First-principles data

| formula | symmetry | system | lab value | method | remark | result |
|---|---|---|---|---|---|---|
| Co₆ZnGaSi₄ | P6/mmm | - | - | r²SCAN | doubtful | V/N 12.7 Å³ per atom |
| RbCdYF₆ | P312 | - | - | r²SCAN | - | electron effective mass 0.65 m₀ |
| SnZnSe₂ | Cm | - | - | HSE | without LO-TO splitting | maximum zone-center phonon frequency (no LO-TO splitting) 230 cm^-1 |
| ScIn₂Al | P4/mmm | - | - | PET-OMAD-S (machine-learned potential) | without LO-TO splitting | maximum zone-center phonon frequency (no LO-TO splitting) 237 cm^-1 |
| Y₂Sc₂InN₅ | R3m | - | - | PET-OMat-S (machine-learned potential) | - | V/N 13.1 Å³ per atom |
| MoInOCl4 | C2 | - | - | optPBE-vdW | - | total magnetic moment per atom 0.14 μB per atom |
| CuIn4AlSe8 | P-42m | - | - | GGA-PBEsol | - | lowest zone-center optical phonon frequency (negative if imaginary) 40.45 cm^-1 |
| Ti₄Rh₃Au₅ | C2/m | - | - | WC | - | calculated E_gap 0.00 eV |
| TlPS₂Se₂ | P1 | - | - | r²SCAN | - | mass per unit volume 4.561 g/cm^3; average distance from each atom to its closest neighbor 2.194 angstrom; cell parameter a 5.940 angstrom; length of lattice vector b 5.947 angstrom; c lattice constant 6.221 angstrom; avg. NN distance at the Tl site (4 neighbors) 2.650 angstrom |
| FeHfF₆ | R3̄m | - | - | r2SCAN+rVV10 | doubtful: the run may have ended in a false, metastable or unconverged electronic or spin state | D(E) averaged from about 0.2 eV below to about 0.2 eV above EF 0.657 states/eV per atom; spin polarization ratio near the Fermi energy -100 % |
| RbK₅P₂ | P3m1 | (0001) plane strained biaxially by +0.75% | - | PET-OMat-S+D3(BJ) (machine-learned potential) | - | V/N 35.2 Å³ per atom |
| Ag₂SnTe₃ | Cmc2₁ | - | - | r²SCAN | doubtful: the gap is so narrow that the bands may be inverted | reciprocal of the direction-averaged inverse hole effective mass 1.118 m₀ |
| AgAuAl₂Se₄ | I4̄ | same cell size and shape as AgAuGa₂Se₄ | - | r2SCAN+D3(BJ) | - | calculated smallest direct gap 1.165 eV |
| Sn₂Cd₃SSe₄ | Imm2 | - | - | optB86b-vdW | - | reciprocal of the direction-averaged inverse hole effective mass 0.852 m₀ |
| Rb₂NaInF₆ | I4/m | (110) plane strained biaxially by +3.6% | - | GGA-PBEsol | - | energy relative to the unstrained structure 9.079 meV per atom; avg. in-plane stress (+ = tension) 2.209 GPa |
| W₂MoAl | Ama2 | - | - | HSE12+SOC | - | V/N 15.1 Å³ per atom |
| Hf2C | P42/mnm | - | - | GGA-PBEsol | - | intrinsic resistivity at 300 K 25.8 μΩ·cm |
| Na₂RuBr₆ | R3̄ | - | - | r2SCAN+rVV10 | - | V/N 27.5 Å³ per atom |
| Au2InGaTe4 | P1 | - | - | rVV10 | - | bulk modulus K 22 GPa |
| Cu2Al | P-3m1 | - | Cu2Al (phase not stated): formation enthalpy = -16.5 kcal/mol (298 K) | r²SCAN | - | formation enthalpy -0.22 eV per atom |
| Pb₃CdSTe₃ | R3m | - | - | GGA-PBEsol | - | lowest zone-center optical phonon frequency (negative if imaginary) 40.01 cm^-1 |
| In3AlAs2Sb2 | Pmm2 | - | - | AM05 | doubtful: it includes the strain energy of another functional's geometry | formation enthalpy -0.15 eV per atom |
| TaMoInC | P3̄m1 | - | - | GGA-PBEsol | without LO-TO splitting | maximum zone-center phonon frequency (no LO-TO splitting) 688 cm^-1 |
| RbAlGeBr₆ | P312 | - | - | LAK | - | electron effective mass 0.67 m₀ |